DFT results

compound & case & theory & remark & (+1/0) charge-transition level measured from the valence-band top of bixbyite In$_{2}$O$_{3}$ [eV] \\
\hline
V_O near the a-Al$_{2}$O$_{3}$/bixbyite-In$_{2}$O$_{3}$(001) interface & at a depth of 0.0 Å in amorphous Al$_{2}$O$_{3}$ from interface 2 & HSE06 hybrid DFT & one site in one model; a metastable level; the defect moves or rebonds away from this site; a nearby site is lower; a lower state of another sort isn't counted; this method missed its lab check & 2.30 \\